DFT results

At the PBEsol level, hexagonal V3C2Si (P63/mmc) shows a softest optical mode frequency at q = 0 (negative if unstable) of 92.85 cm⁻¹, a basal-plane ρ_e-ph at room temperature of 29.80 micro-ohm cm, a phonon contribution to the c-axis resistivity at room temperature of 90.04 micro-ohm cm, an e-ph coupling constant of 0.667 and a mean free path of electrons at room temperature of 2.963 nm.
At the SG4 level, monoclinic ZnSbAs2 (Cm) (in the SnSbAs2 lattice) (remark: doubtful: a control may not isolate what it is meant to, or may not be quite as described) shows a density of electronic states g(E) within roughly 0.2 eV on either side of the Fermi level of 0.476 states/eV per atom and an average band velocity magnitude at E_F of 6.243 10⁵ m/s.
At the r2SCAN+rVV10 level, hexagonal MoVTe4 (P-6m2) (uniaxial strain ∥ [1-100]: -4.5%) (remark: without LO-TO splitting) shows a highest Γ-point phonon frequency of 312 cm⁻¹.
At the PBEsol level, tetragonal SrCoSi6 (P4/mmm) shows an intrinsic resistivity at 300 K of 27.7 micro-ohm cm.